Task: estimate the DFT (r2SCAN) result for Ag2GaAlO4 (P-3m1, no. 164) (temperature: 300, carriers: holes, doping: 19).
Answer: hole drift mobility along the second-best axis at T = 300 K from AMSET 12 cm2/V·s, relative contribution of polar optical phonons to hole scattering in the pure crystal at 300 K 50 %, 1/τ_POP (holes, pure crystal, 300 K) 41.4 per ps, hole drift mobility μ computed using AMSET at a carrier density of 10¹⁹ cm⁻³ and 300 K 7 cm2/V·s, σ (p = 10¹⁹ cm⁻³, 300 K, AMSET) 11 S/cm and (S²σ)_max for hole doping along the highest-PF axis (AMSET, T = 300 K) 83.4 μW/(cm K²)

Q: What does DFT (r2SCAN) give for alpha-tin monosulfide (temperature: 300, carriers: holes, doping: 19)?
A: The hole drift mobility along the second-best axis at T = 300 K from AMSET is 132 cm2/V·s, the relative contribution of polar optical phonons to hole scattering in the pure crystal at 300 K is 90 %, the 1/τ_POP (holes, pure crystal, 300 K) is 43.3 per ps, the hole drift mobility μ computed using AMSET at a carrier density of 10¹⁹ cm⁻³ and 300 K is 132 cm2/V·s, the σ (p = 10¹⁹ cm⁻³, 300 K, AMSET) is 211 S/cm and the deformation potential constant for holes is 5.0 eV.